Calculations on interstitial Zr in diamond cubic Si (Fd-3m) (charge +1, spin 3/2, about Td symmetry, nucleus: Si with 4 Si at 2.34 to 2.47 Å and 1 Zr at 2.81 Å, 2.81 Å from the atom with the most spin, mean of 6 alike) with r2SCAN on HSE06 geometries yield a spin density integrated over the atom's Voronoi cell of 0.150 electrons. Calculations on a F–Al defect pair (FO–AlHf) in monoclinic HfO2 (charge +1, spin 1/2, on the O site with 3 Hf at a mean 2.08 Å, about C1 symmetry, nucleus: Hf with 6 O at 2.02 to 2.23 Å and 1 F at 2.21 Å, 2.19 Å from the atom with the most spin) with DD-PBE0 on HSE06 geometries (remark: a lower, rearranged state exists) yield a spin density integrated over the atom's Voronoi cell of -0.005 electrons. Calculations on a N–C defect pair (NO–CO) in low quartz (SiO2) (charge 0, spin 1/2, about C1 symmetry, nucleus: Si with 3 O at 1.62 to 1.64 Å and 1 C at 1.87 Å, 1.87 Å from the atom with the most spin) with PBEsol on HSE06 geometries yield a spin density integrated over the atom's Voronoi cell of 0.027 electrons. With HSE06, we obtain for Ge on Si's site next to a vacancy of C in 4H-SiC (P63mc) (4H polytype, charge -1, spin 1/2, on the hexagonal site of C and the hexagonal site of Si, about C1 symmetry, nucleus: Si with 3 C at 1.88 to 1.91 Å, with the most spin) a spin density integrated over the atom's Voronoi cell of 0.367 electrons, a net s-electron spin within the atom's projector augmented-wave sphere of 0.049 electrons, a site-projected net spin of p character (PAW sphere) of 0.136 electrons and a d-orbital spin population in the atom's PAW sphere of 0.003 electrons. With DD-PBE0 on HSE06 geometries, we obtain for a vacancy–Si defect pair (VN–SiN) in beta-Si3N4 (charge -1, spin 1/2, on the N site with 3 Si at a mean 1.74 Å and the N site with 3 Si at a mean 1.74 Å, about C1 symmetry, nucleus: Si with 3 N at 1.75 to 1.77 Å, with the most spin) (remark: this charge is never the stable one) a spin density integrated over the atom's Voronoi cell of 0.380 electrons.